Calculated properties

Crystal & Case & Theory & Remark & Result \\
\hline
one Mn atom on free-standing monolayer 1T-ZrS2 with one S vacancy in the upper face & - & rev-vdW-DF2 on r2SCAN+rVV10 geometries & the same calculation in r2SCAN+rVV10 missed its lab check & transition-state energy for penetration relative to the free atom -1.09 eV; energy difference between the penetration transition state and an adatom on the pristine sheet, positive if the transition state is higher 1.86 eV \\
the gas-phase reaction Si(OCH3)3(CH2CH2CH3) + SiH3OH → Si(OCH3)2(OSiH3)(CH2CH2CH3) + CH3OH & second reactant: a molecular model of a lone silanol, in its smallest model; surface modeled: silica & ωB97X-D3(BJ) & - & singlet TS entropy relative to isolated reactants (T = 298 K, p = 1 bar) -200.8 J/(mol K); zero-point energy correction to the activation enthalpy from separated reactants (singlet pathway) 1.1 kJ mol⁻¹ \\
an isolated pair of neutral Co and Re atoms & lowest electronic state found, spin-unrestricted & scalar-relativistic r2SCAN & - & 2M_S at R = 0.3 Å 2; 2M_S at R = 0.35 Å 2; 2M_S at R = 0.4 Å 2; 2M_S at R = 0.45 Å 2; 2M_S at R = 0.5 Å 2; 2M_S at R = 0.6 Å 4 \\
Al(100) + 3.1 Cl/nm² (adsorbed on the bare surface) & reaction Cl(g) → Cl(surface), 1.27 nm² supercell & RPBE//r2SCAN+rVV10 & r2SCAN+rVV10 missed its lab check; a rebuilt layer, which a real surface needn't reach & mean differential reaction energy over the range from zero to this coverage -3.25 eV \\